DFT results

Compound  Case  Theory  Remark  Result
substitutional Zn at a site 1.4 Å below the Mo(100) surface  -  RPBE on rescaled rev-vdW-DF2 geometries  the same calculation in rev-vdW-DF2 missed its lab check on pure metals  E_f(Zn_Mo) with respect to solid Zn and Mo 0.94 eV; energy of the impurity at this site relative to the same kind of site 4.6 Å deep (negative means more stable here) 0.05 eV
hafnium incorporated at one Si lattice site 2.7 Å beneath the IrSi(011) surface (Si-terminated)  indexed with b < a < c  BEEF-vdW on rescaled rev-vdW-DF2 geometries  the same calculation in rev-vdW-DF2 missed its lab check on pure metals; a whole plane shifted sideways, so it may depend on the slab's size  E_f(Hf_Si) with respect to solid Hf and Si -0.14 eV